[HSE] In3ICl2 [I4/mmm]: calculated band-gap energy = 1.1 eV
[HSE] CsCuZrSeS2 [Cmcm]: calculated band-gap energy = 1.2 eV
[HSE] Ti2At3Cl3 [P-62m]: calculated band-gap energy = 2.2 eV
[HSE] KPt3AlO8 [Cm]: calculated band-gap energy = 3.0 eV